| Formula | Space group | Theory | Real part of the dielectric constant at a wavelength of 633 nm | Imaginary dielectric function ε_2(633 nm) |
|---|---|---|---|---|
| Al4Au3CuY2 | P-4m2 | r2SCAN | -6.8 | 8.9 |
| Au6MgY5 | Immm | r2SCAN | -5.1 | 6.7 |